compound & space group & functional & remark & energy relative to the P63mc phase [meV per atom] \\
\hline
CdZnS2 & P3m1 & GGA-PBEsol & - & 1.07 \\
ZrTaAlC & P-6m2 & HSE06 hybrid DFT & doubtful: it includes the strain energy of another functional's geometry & 10.28 \\
ZrNbAlC & P-6m2 & LDA+SOC & doubtful: it includes the strain energy of another functional's geometry & 4.31 \\
rock-salt SiC & Fm-3m & SevenNet-l3i5 (machine-learned potential) & - & 744.5 \\
TiTaAlC & P-3m1 & HSE06 hybrid DFT & doubtful: it includes the strain energy of another functional's geometry & 25.78 \\
BaO & F-43m & WC & doubtful: it includes the strain energy of another functional's geometry & -11.66 \\